First-principles data

monoclinic Mg2ZnO3 (space group C2/m), -3% biaxial strain in the (001) plane by PBEsol -> atomic volume 9.1 Å^3/atom
rhombohedral Bi3Sb5 (space group R3m) by PBE+D3(BJ) -> computed energy band gap 0.00 eV
tetragonal TiCrN2 (space group P4/mmm) by LDA -> net magnetic moment μ 0.55 μB per atom
InGa4AlP6 (space group R3), +2% biaxial strain in the (0001) plane by PBEsol -> strain perpendicular to the (0001) plane -0.839 %
CaSn3O4, freestanding sheet, +3% biaxial strain in its plane by HSE06@PBE -> computed lowest direct bandgap 2.861 eV
monoclinic Fe4PtNi5 (space group P2/m), -1.5% biaxial strain in the (100) plane by PBEsol -> density of states within about 0.2 eV of the Fermi energy 0.797 states/eV per atom, electron spin polarization in an energy window around EF -46.65 %, largest local magnetic moment (spin contribution) 2.688 μB, strain energy Es 7.870 meV/atom, mean in-plane stress (negative in compression) -7.273 GPa
EuNb3W3Sn5 (space group R-3m) by PBE+U -> formation energy from the elements -0.02 eV per atom
orthorhombic HfTa3Se5O3 (space group Pmm2) by SevenNet-l3i5 (machine-learned potential) -> formation energy from the elements -1.39 eV per atom